First-principles data

According to HISS, the (010) surface of TlInF3 (C2/m) (4.4 Å film) has a theoretical E_g of 4.8 eV. According to HSE, an ordered Mg0.2Hg0.4Zn0.4Se(100) slab (I-4m2) (8.3 Å film) has an electron affinity of 4.1 eV. At the HSE level, MnFe3Pt4Ni8 (Pmm2) (remark: doubtful: it includes the strain energy of another functional's geometry) shows a formation energy per atom of -0.4 eV atom⁻¹. According to r²SCAN, a V_Si^{×} center (next to 1 Ni, 3 Si and 3 Ti) in TiNi2Si6 (P-3m1) (36-atom cell, from the pure elements) has a defect formation enthalpy ΔH_f of 1.1 eV. According to GGA-PBEsol, a Cd2ZnSe3(010) slab (Imm2) (6.3 Å film) has a VBM depth below vacuum of 5.5 eV. According to r²SCAN, a Re_Li center in antifluorite Li2O (1 in 32) has a total spin moment m_s of the cell of 4 μ_B and a maximum site-projected spin moment of 2.991 μ_B. At the GGA-PBEsol level, ordered In4.5Ga0.5Sn (P4/mmm) shows a unit-cell parameter a of 4.914 Å and a lattice parameter c of 12.51 Å. According to AM05, Al substituting for Sn in Au7AgIn2Sn2 (C2/m) (1 in 4) (remark: doubtful: it includes the strain energy of another functional's geometry) has a substitution energy of 0.3 eV.